Calculated properties

Calculations on CuIn<sub>4</sub>Pd (I422, no. 97) with r²SCAN yield an elastic modulus c<sub>11</sub> of 123 GPa, an elastic modulus c<sub>12</sub> of 68.0 GPa, an elastic modulus c<sub>13</sub> of 64.3 GPa, an elastic modulus c<sub>33</sub> of 115 GPa, an elastic modulus c<sub>44</sub> of 16.1 GPa and an elastic modulus c<sub>66</sub> of 33.3 GPa.
With r²SCAN+rVV10, we obtain for C<sub>8</sub>H<sub>20</sub>N<sub>6</sub>O<sub>4</sub>S<sub>2</sub> (P-1, no. 2) an elastic modulus c<sub>45</sub> of 1.8 GPa, an elastic modulus c<sub>46</sub> of 0.1 GPa and an elastic modulus c<sub>56</sub> of 1.0 GPa.
Calculations on Ca<sub>2</sub>Ge<sub>3</sub>O<sub>8</sub> (C2/m, no. 12) with r²SCAN yield an elastic modulus c<sub>46</sub> of -8.2 GPa.
Calculations on La<sub>2</sub>Si<sub>6</sub>Sr (P6/mmm, no. 191) with r²SCAN yield an elastic modulus c<sub>11</sub> of 92.8 GPa, an elastic modulus c<sub>12</sub> of 85.8 GPa, an elastic modulus c<sub>13</sub> of 42.2 GPa, an elastic modulus c<sub>33</sub> of 126 GPa and an elastic modulus c<sub>44</sub> of 59.1 GPa.
Calculations on Ge2MoF8 (P-1) with r²SCAN+U+rVV10 yield an elastic modulus c<sub>44</sub> of 24.1 GPa, an elastic modulus c<sub>55</sub> of 11.9 GPa, an elastic modulus c<sub>66</sub> of 9.4 GPa, an elastic modulus c<sub>14</sub> of -1.1 GPa, an elastic modulus c<sub>15</sub> of 4.3 GPa and an elastic modulus c<sub>16</sub> of -0.1 GPa.
Calculations on B<sub>3</sub>CsO<sub>9</sub>Zn<sub>4</sub> (P2/c, no. 13) with r²SCAN yield an elastic modulus c<sub>46</sub> of 8.1 GPa.
Calculations on Sr2Ag2SbP (P-6m2) with r²SCAN+rVV10 yield an elastic modulus c<sub>11</sub> of 130 GPa, an elastic modulus c<sub>12</sub> of 51.5 GPa, an elastic modulus c<sub>13</sub> of 26.2 GPa, an elastic modulus c<sub>33</sub> of 68.5 GPa and an elastic modulus c<sub>44</sub> of 30.2 GPa.
Calculations on In<sub>2</sub>La<sub>8</sub>Rh (C2/m, no. 12) with r²SCAN yield an elastic modulus c<sub>11</sub> of 59.2 GPa, an elastic modulus c<sub>12</sub> of 28.8 GPa, an elastic modulus c<sub>13</sub> of 34.1 GPa, an elastic modulus c<sub>22</sub> of 67.0 GPa, an elastic modulus c<sub>23</sub> of 26.0 GPa and an elastic modulus c<sub>33</sub> of 76.4 GPa.
With r²SCAN, we obtain for Al<sub>3</sub>CoY (Pnma, no. 62) an elastic modulus c<sub>11</sub> of 179 GPa, an elastic modulus c<sub>12</sub> of 51.4 GPa, an elastic modulus c<sub>13</sub> of 58.4 GPa, an elastic modulus c<sub>22</sub> of 187 GPa, an elastic modulus c<sub>23</sub> of 71.8 GPa and an elastic modulus c<sub>33</sub> of 181 GPa.
Calculations on C<sub>6</sub>Mn<sub>2</sub>Tb<sub>3</sub> (P6<sub>3</sub>/m, no. 176) with r²SCAN yield an elastic modulus c<sub>11</sub> of 251 GPa, an elastic modulus c<sub>12</sub> of 125 GPa, an elastic modulus c<sub>13</sub> of 57.6 GPa, an elastic modulus c<sub>33</sub> of 295 GPa and an elastic modulus c<sub>44</sub> of 49.8 GPa.
Calculations on AlTaTi (Pnma, no. 62) with r²SCAN yield an elastic modulus c<sub>11</sub> of 222 GPa, an elastic modulus c<sub>12</sub> of 118 GPa, an elastic modulus c<sub>13</sub> of 81.3 GPa, an elastic modulus c<sub>22</sub> of 257 GPa, an elastic modulus c<sub>23</sub> of 97.4 GPa and an elastic modulus c<sub>33</sub> of 273 GPa.
Calculations on NiPt<sub>6</sub>Zn<sub>5</sub> (Immm, no. 71) with r²SCAN yield an elastic modulus c<sub>44</sub> of 92.2 GPa, an elastic modulus c<sub>55</sub> of 110 GPa and an elastic modulus c<sub>66</sub> of 89.9 GPa.